Computed values

Q: What does rev-vdW-DF2//r2SCAN+rVV10 give for the etch step (*O)2SiF2 + ClF3(g) → (*O)SiF3 + *OClF2 (ClF3 breaking the Si-O back bond; once the site has reacted with 1 HF) on SiO2(101) (α-cristobalite, 4.9 F/nm²) (in-plane cell area of 1.63 nm²) (remark: r2SCAN+rVV10 missed its lab check on barriers; a lower path may exist; other bonds change too)?
A: The Ea,rev is 0.77 eV.

Task: estimate the RPBE//r2SCAN+rVV10 result for the etch step (*Si)SiCl3 + Cl(g) → *Si• + SiCl4(g) (Cl• breaking the last Si-Si back bond; once the site has reacted with 2 HCl) on Si(100)-(2×1) passivated with one H per dimer atom (two per dimer) (cell area 1.18 nm²) (remark: r2SCAN+rVV10 missed its lab check on barriers; a barrierless path may exist; its electronic state is in doubt; semilocal DFT tends to lower or remove radicals' barriers; the saddle covers only a later part of the step; the saddle covers only part of the step).
Answer: Ea,rev (from the adsorbed products) 2.19 eV